First-principles data

## orthorhombic Rb2WClI2Br3 in Fmm2, No. 42
HSE06 results
remark: doubtful: it includes the strain energy of another functional's geometry
ΔH_mix relative to Rb2WClBr5 (I4mm) and Rb2WClI5 (I4mm): -0.689 meV per atom